{"compound": "GaAlP₂", "space_group": "P-4m2", "method": "GFN1-xTB (tight binding)", "atomic volume [Å^3/atom]": 21.9}